{"compound": "(101)-oriented α-cristobalite SiO2 with a single-silanol surface concentration of 4.9 × 10¹⁴ cm⁻²", "system": "surface O atom (bonded to Si, and to Al of the adsorbate; 0.3 Å below the adsorbate-free surface's top heavy atom) beside the adsorbed product of the step O-SiMe3* + Al2Me6 → O-Al2Me5* + SiMe4 (earlier: SiMe3(NMe2) binds at O-H and loses NMe2 as HNMe2), adsorbate coverage of 0.61 per nm²", "method": "r²SCAN ΔSCF on r²SCAN+rVV10 geometries", "remark": "its lab check passed, but had no case like this; the product may have lower forms", "O 1s binding energy (referenced to the vacuum level of the adsorbate-free surface, calibrated to one measured line) [eV]": 536.65, "binding energy offset of the oxygen 1s photoemission peak from the substrate's own peak [eV]": -1.32, "initial-state contribution to the O 1s core-level shift relative to the substrate peak [eV]": -1.05, "final-state (screening) contribution to the O 1s binding energy shift from the substrate line [eV]": -0.27}